When O10 Sr1 V4 (space group P-1) is calculated with hybrid DFT (HSE06), the electronic permittivity is 4.49, the refractive index is 2.12, the birefringence is 0.370, the reflectance below the gap is 0.129 and the electronic polarisability is 24.7 Å³ per formula unit.
When potassium pentafluorotellurate(IV) (space group Pbcm) is calculated with DFT (r2SCAN), the electronic permittivity is 2.11, the ionic permittivity is 2.30, the refractive index is 1.45, the birefringence is 0.029, the reflectance below the gap is 0.034 and the electronic polarisability is 7.82 Å³ per formula unit.
When F6 In2 Si1 (space group Fmmm) is calculated with r²SCAN and r²SCAN+rVV10, the electronic permittivity is 3.32, the ionic permittivity is 11.5, the refractive index is 1.82, the birefringence is 0.188, the reflectance below the gap is 0.085 and the electronic polarisability is 14.8 Å³ per formula unit.
We ran DFT (r2SCAN) on AgBiOF2 (space group Cmcm) and found that its electronic permittivity is 4.21, its ionic permittivity is 19.1, its refractive index is 2.05, its birefringence is 0.183, its reflectance below the gap is 0.119 and its electronic polarisability is 9.52 Å³ per formula unit.
When PZT 25/75 (space group I4mm) is calculated with hybrid DFT (HSE06), the electronic permittivity is 5.52, the refractive index is 2.35, the birefringence is 0.043, the reflectance below the gap is 0.162 and the electronic polarisability is 38.5 Å³ per formula unit.
We ran hybrid DFT (HSE06) on CaIrO4 (space group P21) and found that its electronic permittivity is 9.69, its refractive index is 3.11, its birefringence is 0.995, its reflectance below the gap is 0.264 and its electronic polarisability is 13.0 Å³ per formula unit.
When Ca2 La1 N4 V1 (space group Pmn21) is calculated with DFT (r2SCAN), the electronic permittivity is 5.81, the ionic permittivity is 9.87, the refractive index is 2.41, the birefringence is 0.165, the reflectance below the gap is 0.171 and the electronic polarisability is 19.5 Å³ per formula unit.
When erbium pyrosilicate (space group C2/m) is calculated with hybrid DFT (HSE06), the electronic permittivity is 2.96, the refractive index is 1.72, the birefringence is 0.056, the reflectance below the gap is 0.070 and the electronic polarisability is 13.2 Å³ per formula unit.